Q: What does DFT-HSE06 give for a (11-20) film of ScBC (about 7 Å thick, with Li for the outermost Sc)?
A: The work function is 3.48 eV.

Task: estimate the RPBE result for a (110) slab of CsCl-type iron rhodium (8.4 Å thick).
Answer: work function 4.45 eV

Task: estimate the DFT-PBEsol result for the (10-10) surface of hcp Ru (P63/mmc) (4.7 Å film).
Answer: work function 5.02 eV
In the lab, it shows a work function of 4.6 eV (single crystal, (10-10) face, recommended from several methods).

Task: estimate the DFT-PBE result for a (112̄0) slab of AuCuSn₂ (P6̄m2, No. 187) (8.6 Å thick).
Answer: work function 4.37 eV

Q: What does DFT (LDA) give for a (010) slab of Ca₂PtZn (Amm2, No. 38) (8.5 Å thick)?
A: The work function is 3.21 eV.

Q: What does DFT-PBE give for a slab model of the (101̄1) surface of dititanium monoxide (Ti₂O) (≈11 Å thick, Ti → Ni substitution at the outermost Ti sites)?
A: The work function is 4.27 eV.

Task: estimate the DFT-PBE result for a (100) slab of GeNb₂Se (Imm2, No. 44) (5.2 Å thick).
Answer: work function 4.24 eV

Task: estimate the DFT-PBEsol result for a (100) slab of AuSb₂Sn₂ (Aea2, No. 41) (13.1 Å thick).
Answer: work function 4.25 eV

Q: What does DFT-PBE give for a (010) slab of C₃Ta₂V (Immm, No. 71) (10.9 Å thick)?
A: The work function is 3.94 eV.

Task: estimate the DFT-PBEsol result for a slab model of the (101̄0) surface of In₂Sr (≈9 Å thick, In → Hg substitution at the outermost In sites).
Answer: work function 4.00 eV

Q: What does DFT-PBEsol give for the (100) surface of PdNiGe2 (Pmn21) (3.5 Å film)?
A: The work function is 4.86 eV.

Q: What does DFT-PBE give for a (010) slab of BaPSe₃ (P2₁/c, No. 14) (16.3 Å thick)?
A: The work function is 4.31 eV.

Q: What does DFT-PBEsol give for a slab model of the (100) surface of C₅NbTa₄ (approx. thickness: 9 Å, orientation: {211} (parent cubic basis), substitution: W for outermost Ta)?
A: The work function is 4.49 eV.

Task: estimate the DFT-PBEsol result for the (001) surface of B20 NiSi (P213) (11.3 Å film).
Answer: work function 4.88 eV
When NiSi (Pnma) is measured, the work function is 4.82 eV.

Task: estimate the DFT-PBEsol result for the (100) surface of ThRu2Ge2 (I4/mmm) (4.2 Å film).
Answer: work function 4.41 eV

Task: estimate the DFT-PBE result for a (0001) slab of Pt₂Si₃ (P6₃/mmc, No. 194) (18.1 Å thick).
Answer: work function 4.32 eV

Q: What does DFT-r2SCAN give for a (100) slab of PdPtSi (I4̄m2, No. 119) (10.1 Å thick)?
A: The work function is 5.10 eV.

Task: estimate the DFT-PBEsol result for P substituting for Te (site 2 of 6) in a sheet of Bi2InSbTe6 (1 in 12) (remark: doubtful).
Answer: work function 5.07 eV

Q: What does DFT-PBEsol give for a two-dimensional structure of 1T-chromium ditelluride (1L)?
A: The work function is 5.23 eV.

Task: estimate the DFT-PBE result for a (112̄0) slab of Ge₂PbSi (R3m, No. 160) (8.5 Å thick).
Answer: work function 4.54 eV

Task: estimate the r²SCAN+D3(BJ) result for a (010) slab of elemental gallium (Ga) (Cmce, No. 64) (11.5 Å thick).
Answer: work function 4.65 eV
Experimentally, Ga (orthorhombic, Cmce) has a work function of 4.2 eV.

Task: estimate the DFT (LDA) result for the (100) surface of Nb2MoN3 (Cmcm) (13.1 Å film).
Answer: work function 4.15 eV

Q: What does DFT-PBE give for a (010) slab of CuSc (Cmcm, No. 63) (14.8 Å thick)?
A: The work function is 3.43 eV.

Q: What does DFT-PBE give for a (112̄0) slab of CdGe₂Li₂Sn (R3m, No. 160) (8.9 Å thick)?
A: The work function is 3.93 eV.